crystal  system  theory  remark  result
gas-phase dissociative ionization e⁻ + TiCl3(SMe) → TiCl3 + SMe⁺ (rearranged) + 2 e⁻  -  PBE0-D3(BJ)//ωB97X-D3(BJ)  not checked against measurements  reaction threshold energy from thermochemistry at 0 K 10.62 eV
Zr₂Al₂O₇ (amorphous)  one Kr atom  rev-vdW-DF2 on r²SCAN+rVV10 geometries  not checked against measurements; a learned potential made the glass  dissolution energy at the most favourable site (referenced to the free gas, negative for binding, 5-cell median) 2.04 eV